DFT results

Cu$_2$CoTi (P4/mmm) was studied in DFT-PBEsol (remark: doubtful: the cell and its end members may not have kept one structure), where its energy of mixing from TiCu3 and TiCo3 in the Pm-3m structure equals -70.63 meV/atom.